Calculated properties

formula & space group & system & functional & remark & result \\
\hline
ligand-exchange pathway from TaCl5 + Al(C2H5)3 to Ta(C2H5)Cl4 + Al(C2H5)2Cl in the gas phase & - & - & ωB97X-D3(BJ) & - & length of the first reactant's tantalum–chlorine bond undergoing reaction 2.27 Å; first-reactant Mayer bond order for the Ta–Cl bond that undergoes reaction 1.22; atomic charge of Ta in the first reactant from Hirshfeld population analysis 0.61 e; reacting Al-C bond distance in reactant 2 1.96 Å; Al–C Mayer bond order in the second reactant (reacting bond) 1.03; aluminum partial charge in reactant 2 (Hirshfeld scheme) 0.57 e \\
F-covered amorphous HfO2 (6.7 F atoms/nm²) & - & reaction Hf* + 4 F* + 2 Si(CH3)3(OCH3)(g) → Hf vacancy + HfF2(OCH3)2(g) + 2 SiF(CH3)3(g) at a top Hf atom (originally bonded to 5 F and 1 O), 1.19 nm^2 surface supercell & ωB97M-V//r2SCAN+rVV10 & r2SCAN+rVV10 missed its lab check on which materials etch; one patch of a glass that a learned potential made; the surface is metastable, as it has a lower form & energy of the overall reaction per atom removed 4.21 eV \\
gaseous 4-ClC6H4NH2 & - & name: 4-chloroaniline & binary-encounter-Bethe (BEB) theory on Hartree-Fock orbitals with an ωB97M-V threshold & not checked against measurements & total EI cross section (50 eV) 16.4 Å²; total EI cross section (70 eV) 17.4 Å²; total EI cross section (100 eV) 17.0 Å²; total EI cross section (200 eV) 13.5 Å²; total EI cross section (500 eV) 7.92 Å²; total EI cross section (1000 eV) 4.80 Å² \\
gaseous MoCl2 & - & name: molybdenum dichloride & B2GP-PLYP-D3(BJ)//ωB97X-D3(BJ) & not checked against measurements & vertical ionisation energy (VIE) 8.73 eV; adiabatic ionization energy 8.56 eV; VEA 1.66 eV; EA_ad 2.36 eV; anion VDE 2.73 eV \\
second intermediate in the aqueous oxidation of the Si-H bond of Si(SiH3)(NH2)(OH)-H (a cluster model of silicon with nitrogen) by H2O2 & - & 3 further explicit waters, etchant at 1 mol/L, multistep oxidation; at this point: adduct & B3LYP-D4/C-PCM & - & r(Si–H_leaving) 1.485 Å \\
gas-phase ion-pair formation e⁻ + NbF4(NHMe) → NbF4⁻ + NHMe⁺ (rearranged) + e⁻ & - & - & B2GP-PLYP-D3(BJ)//ωB97X-D3(BJ) & not checked against measurements & 0 K thermochemical threshold energy 7.78 eV \\
bare TiN(100) slab & - & reaction RuCp2 → C10H9Ru* + H* (by C-H scission, on the surface's metal atoms; RuCp2 = bis(cyclopentadienyl)ruthenium) at a full inhibitor layer of butylphosphonic acid (bound by BuPO3H2 → PC4H10O3* + ½ H2; 5.6 per nm²), simulation cell cross-section 1.78 nm² & rev-vdW-DF2//r2SCAN+rVV10 & not checked against measurements; a surface atom is drawn up, over an unknown barrier; from a constrained structure, not a true saddle; its electronic state is in doubt & transition-state energy relative to the separated reactants 10.71 eV; activation energy from the adsorbed state 11.10 eV; transition-state destabilization by the inhibitor (positive if raised), inhibited minus uninhibited surface at their respective best sites 9.88 eV \\
nitrided SiO2 on the polar faces of 4H-SiC & - & C atom (bonded to 4 Si at 1.87 to 1.93 Å; 1.9 Å from the defect's centre; 1.3 Å into the 4H-SiC from the interface at the Si face (0001) of 4H-SiC) at a Si dangling bond (backed by three C) (charge 0; spin moment 1 μB; 0.7 Å into the 4H-SiC from the interface at the Si face (0001) of 4H-SiC) in a stack & HSE06 & one small model of the interface & ground-state C partial charge from intrinsic atomic orbitals -1.05 e \\
hydrogen interstitial in low-density a-InGaZnO4 with a density of 5.24 g cm⁻³ & - & 168-atom supercell, sample 1 & r²SCAN & a learned potential made the glass; not checked against measurements & arithmetic mean of the energies at all O sites, relative to the lowest-energy form found, at charge +1 0.87 eV; standard deviation of the O-site energies, all sites, +1 charge state 0.33 eV \\
anatase TiO2(101) without adsorbates & - & etch step *OH + *OH → *O + H2O(g) (H2O forming from OH and a neighbouring OH; once the site has reacted with 2 HCl), 1.16 nm^2 surface supercell & transition-state theory on r2SCAN+rVV10 & not checked against measurements; the initial surface may have a lower form; the products lie above the transition state & log10 of the rate constant of the barrier-crossing step at 25 °C, with k in s⁻¹ 0.1; log10 of the rate constant of the barrier-crossing step at 250 °C, with k in s⁻¹ 5.3; log10 of the rate constant of the barrier-crossing step at 600 °C, with k in s⁻¹ 8.1 \\
α-cristobalite SiO2(101) with a single-silanol density of 4.9 nm⁻² & - & band of the O-H stretch of OH bonded to Hf (the 3rd highest in wavenumber of 3 such; one mode per cell) at the reacting site before the step Hf-O-H* + ZrCl4 → Hf-O-ZrCl3* + HCl (earlier: HfCl4 binds at O-H and loses Cl as HCl, then H2O replaces the grafted group's Cl with OH, releasing HCl (three times)), supercell cross-section 1.6 nm² & r2SCAN+rVV10 & such values missed their lab check in r2SCAN+rVV10 & harmonic vibrational frequency 3807 cm^-1; fundamental frequency in the Morse oscillator model 3623 cm^-1; harmonic wavenumber after deuteration (H → D) 2771 cm^-1 \\
CaPdSn2 & Cmcm & r2SCAN structure, axes a < c < b & r2SCAN with spin–orbit coupling & - & areal ballistic conductance for transport normal to the (001) plane 0.419 ×10¹⁵ S/m²; areal ballistic conductance for transport normal to the (100) plane 0.354 ×10¹⁵ S/m²; areal ballistic conductance for transport normal to the (010) plane 0.368 ×10¹⁵ S/m²; areal ballistic conductance for transport normal to the (110) plane 0.369 ×10¹⁵ S/m²; areal ballistic conductance for transport normal to the (101) plane 0.405 ×10¹⁵ S/m²; areal ballistic conductance for transport normal to the (011) plane 0.443 ×10¹⁵ S/m² \\